Simulation summary

Task: estimate the r²SCAN ΔSCF on r²SCAN+rVV10 geometries result for a C atom (bonded to 2 H, C and Al; one of 3 alike) of intact adsorbed AlEt3 on hydroxylated α-Al2O3(0001), with 15.3 bridging OH per nm² (coverage 0.73 per nm²) (remark: its lab check passed, but had no case like this).
Answer: binding energy Eb of the carbon 1s level with respect to the vacuum level of the surface without adsorbates (calibrated to one measured line) 287.55 eV

Task: estimate the PBEsol ΔSCF on r²SCAN+rVV10 geometries result for a C atom (bonded to H, N and 2 C; one of 2 alike) of intact adsorbed SiH3(NiPr2) on Mo(110) with half a monolayer of O adsorbed at three-fold hollows in a (2×1) pattern (coverage = 0.89/nm2) (remark: its lab check passed, but had no case like this; at best metastable, as a reacted form is lower; the hole is probably overscreened in this small cell).
Answer: C 1s core-level binding energy (CLBE, Fermi-level reference, aligned to one measured peak) 286.08 eV